Computed values

K2SrZrTe4 (space group P2/m) was studied in r2SCAN+rVV10, where its m*_h,b equals 0.19 m0, its hole effective mass along the a axis equals 0.68 m0 and its m_h* (⊥ ab plane) equals 2.0 m0.
Within r2SCAN+rVV10, Cs2Na3Br5 (space group C2/m) is found to have an effective mass of holes at 4° to the c-axis of 1.1 m0, a m*_h,b of 12 m0 and a m_h at 4° to the (100) plane normal of 24 m0.
Within r2SCAN+rVV10, C19H15N3 (space group P-1) is found to have a hole mass along an axis tilted 11° from [101] of 4.9 m0, a hole mass along an axis tilted 26° from [01−1] of 14 m0 and a hole mass along an axis tilted 23° from [1−1−1] of 22 m0.
Within r2SCAN+rVV10, Tl2InCl3 (space group Cmcm) is found to have a m*_h,b of 1.1 m0, a hole eff. mass (c direction) of 1.3 m0 and a hole effective mass along the a axis of 2.6 m0.
Within r2SCAN+rVV10, K3TiBr7 (space group Cm) is found to have an effective mass of holes in the [101] direction of 0.56 m0 and a hole mass along an axis tilted 13° from [10−1] of 26 m0.
Within r2SCAN+U, NaIn2UI6 (space group R3) is found to have an effective mass of holes in the a–b plane of 12 m0 and a hole eff. mass (c direction) of 42 m0.
Within r2SCAN+U, V2P3O10 (space group P2_1/m) is found to have a m*_h,b of 3.2 m0 and a hole effective mass along the a axis of 7.0 m0.
RbHPO3F (space group P2_1/c) was studied in r2SCAN, where its m*_h,b equals 14 m0, its effective mass of holes at 18° to the c-axis equals 20 m0 and its m_h at 18° to the (100) plane normal equals 38 m0.
KTl2GaI4 (space group P2/m) was studied in r2SCAN+rVV10, where its hole effective mass m_h* at 17° from the (001) normal equals 0.36 m0, its hole eff. mass (17° from a) equals 0.38 m0 and its m*_h,b equals 0.42 m0.
Tl2BiScTe4 (space group P2/m) was studied in r2SCAN+rVV10, where its hole effective mass m_h* at 11° from the (001) normal equals 0.20 m0, its m*_h,b equals 0.37 m0 and its hole eff. mass (11° from a) equals 0.40 m0.
Within r2SCAN, Cs2LiCr(CN)6 (space group P2_1/c) is found to have a m*_h,b of 6.9 m0 and a hole effective mass along the a axis of 7.0 m0.
C13H13F2IN2 (space group P-1) was studied in r2SCAN+rVV10, where its hole mass along an axis tilted 21° from [11−1] equals 13 m0 and its hole mass along an axis tilted 5° from [1−11] equals 15 m0.
CsRbTlSb (space group Imm2) was studied in r2SCAN+rVV10, where its hole effective mass along the a axis equals 0.53 m0, its hole eff. mass (c direction) equals 0.54 m0 and its m*_h,b equals 2.4 m0.
C5H8N6O (space group P-1) was studied in r2SCAN+rVV10, where its hole eff. mass (c direction) equals 2.0 m0 and its hole mass m_h at 8° off the b-axis equals 47 m0.
MnPtO4 (space group I4_1md) was studied in r2SCAN+U, where its effective mass of holes in the a–b plane equals 2.5 m0 and its hole eff. mass (c direction) equals 2.8 m0.
Within r2SCAN+U+rVV10, HgFe2Cl8 (space group C2/m) is found to have a m*_h,b of 1.2 m0 and a hole mass along an axis tilted 16° from [10−1] of 3.0 m0.
RbGeI2Br (space group Cm) was studied in r2SCAN+rVV10, where its hole eff. mass (7° from a) equals 0.071 m0, its m*_h,b equals 0.086 m0 and its hole effective mass m_h* at 7° from the (001) normal equals 0.20 m0.
K3Y2SbTe6 (space group C2/m) was studied in r2SCAN+rVV10, where its hole eff. mass (2° from a) equals 0.83 m0, its m*_h,b equals 0.91 m0 and its hole effective mass m_h* at 2° from the (001) normal equals 13 m0.
Within r2SCAN, AgCuAl2Se4 (space group I-42m) is found to have an effective mass of holes in the a–b plane of 1.0 m0 and a hole eff. mass (c direction) of 0.96 m0.
Within r2SCAN, AgNbO3 (space group R3c) is found to have an effective mass of holes in the a–b plane of 2.4 m0 and a hole eff. mass (c direction) of 5.5 m0.
C32H26CoF6N4O6 (space group P-1) was studied in r2SCAN+rVV10, where its hole mass along an axis tilted 23° from [110] equals 8.6 m0 and its hole mass along an axis tilted 16° from [1−10] equals 29 m0.
Within r2SCAN+rVV10, CO2 (space group P42/mnm) is found to have an effective mass of holes in the a–b plane of 2.0 m0.
Within r2SCAN+rVV10, Rb3Y3NbS8 (space group R-3m) is found to have an effective mass of holes in the a–b plane of 4.1 m0 and a hole eff. mass (c direction) of 21 m0.
Cs2NaIrF6 (space group R-3m) was studied in r2SCAN, where its effective mass of holes in the a–b plane equals 26 m0.